Calculated properties

formula; case; theory; remark; energy relative to the wurtzite phase [meV per formula unit]
Mg/Si co-doped rocksalt AlN with 16.7% Mg and 16.7% Si on the cation sites; no applied stress, one SQS realization with cell contents Al32Mg8Si8N48; GGA-PBEsol; the same calculation in r2SCAN+rVV10 missed its lab check; 223.3
chromium-doped zinc blende AlN, 25 at.% on the cation sublattice; no applied stress, one SQS realization with cell contents Al36Cr12N48; DFT-LDA; "not checked against measurements; a structure has almost no gap, so the k-mesh may be too coarse; an electronic state is unsure"; -20.5
Be/Sn co-substituted GaN in the layered hexagonal phase, kept flat, with cation-site fractions of 16.7% and 16.7%, respectively; no applied stress, one SQS realization with cell contents Ga32Be8Sn8N48; r²SCAN+rVV10; not checked against measurements; 396.8
scandium-doped zinc blende GaN, 8.33 at.% on the cation sublattice; no applied stress, one SQS realization with cell contents Ga44Sc4N48; HSE06 on r²SCAN+rVV10 geometries; not checked against measurements; 27.8
zinc blende GaN with Mg on 16.7% of the cation sites and Zr on 16.7% of the cation sites; stress-free, one quasi-random Ga32Mg8Zr8N48 cell; GGA-PBEsol; "not checked against measurements; sensitive to the k-mesh or electronic state"; 27.0
Sc-doped rocksalt AlN with 29.2% of the cation sites substituted; no applied stress, one SQS realization with cell contents Al34Sc14N48; DFT-LDA; the same calculation in r2SCAN+rVV10 missed its lab check; 25.5
sphalerite-structure AlN:(Zn,Ta) with 16.7 at.% Zn and 8.33 at.% Ta relative to all cations; no applied stress, one SQS realization with cell contents Al36Zn8Ta4N48; r2SCAN meta-GGA; not checked against measurements; 90.4
zincblende Al0.67Sc0.33N with 6.25% Si and 2.08% charge-compensating vacancies on the cation sublattice; no applied stress, one SQS realization with cell contents Al28Sc16Si3N48; HSE06 on r²SCAN+rVV10 geometries; not checked against measurements; 104.5